[r2SCAN+rVV10 with HSE06 band edges] tetragonal KrF2(112)/hexagonal MoSe2(0001) heterojunction: valence offset (film less substrate) = -4.16 eV, conduction offset (film less substrate) = -0.922 eV
[r2SCAN+rVV10 with HSE06 band edges] Pbam Bi2Al4O9(100) on Pm-3m BaSnO3(110): valence offset (film less substrate) = 0.108 eV, conduction offset (film less substrate) = 1.38 eV
[r2SCAN+rVV10 with HSE06 band edges] cubic SrS(100)/cubic PbSe(100) heterojunction, coincidence cell 2: valence offset (film less substrate) = -1.36 eV, conduction offset (film less substrate) = 1.75 eV
[r2SCAN+rVV10 with HSE06 band edges] hexagonal CdSe(10-10)/monoclinic LaVO4(010) heterojunction, coincidence cell 3: valence offset (film less substrate) = 2.55 eV, conduction offset (film less substrate) = -1.11 eV
[r2SCAN+rVV10 with HSE06 band edges] trigonal Hf2N2S(0001)/cubic MgS(100) heterojunction, coincidence cell 2: valence offset (film less substrate) = 0.498 eV, conduction offset (film less substrate) = -1.59 eV
[r2SCAN+rVV10 with HSE06 band edges] orthorhombic ZnGeN2(100)/hexagonal BN(0001) heterojunction: valence offset (film less substrate) = 0.121 eV, conduction offset (film less substrate) = -2.13 eV
[r2SCAN+rVV10 with HSE06 band edges] monoclinic MgGeO3(010)/cubic ZnSe(110) heterojunction: valence offset (film less substrate) = -2.26 eV, conduction offset (film less substrate) = -0.0189 eV
[r2SCAN+rVV10 with HSE06 band edges] cubic Cu3TaS4(110)/perovskite YScO3(100) heterojunction: valence offset (film less substrate) = 1.56 eV, conduction offset (film less substrate) = -1.90 eV
[r2SCAN+rVV10 with HSE06 band edges] P63/mmc AgCoO2(10-10) on F-43m SiGe(110): valence offset (film less substrate) = -1.54 eV, conduction offset (film less substrate) = 0.248 eV
[r2SCAN+rVV10 with HSE06 band edges] trigonal MgBr2(0001)/tetragonal Si3Ge(210) [diamond structure (310)] heterojunction: valence offset (film less substrate) = -3.05 eV, conduction offset (film less substrate) = 1.58 eV
[r2SCAN+rVV10 with HSE06 band edges] Pnma SrZnO2(101) on C2/c Y2SiO5(10-1): valence offset (film less substrate) = 0.875 eV, conduction offset (film less substrate) = -1.83 eV
[r2SCAN+rVV10 with HSE06 band edges] rhombohedral CaCN2(01-12)/hexagonal Mg3BN3(10-10) heterojunction: valence offset (film less substrate) = -0.783 eV, conduction offset (film less substrate) = 1.49 eV
[r2SCAN+rVV10 with HSE06 band edges] hexagonal GaN(11-20)/monoclinic YTaO4(001) heterojunction: valence offset (film less substrate) = 1.49 eV, conduction offset (film less substrate) = -0.944 eV
[r2SCAN+rVV10 with HSE06 band edges] sillenite Bi12SiO20(100)/tetragonal Ba2PbO4(001) heterojunction: valence offset (film less substrate) = 0.0186 eV, conduction offset (film less substrate) = 0.979 eV
[r2SCAN+rVV10 with HSE06 band edges] monoclinic ZnSiO3(100)/trigonal SrGeTeO6(11-20) heterojunction, coincidence cell 2: valence offset (film less substrate) = 0.791 eV, conduction offset (film less substrate) = 1.09 eV
[r2SCAN+rVV10 with HSE06 band edges] rock-salt CdO(100)/cubic K2PtCl6(100) heterojunction: valence offset (film less substrate) = 0.779 eV, conduction offset (film less substrate) = -1.27 eV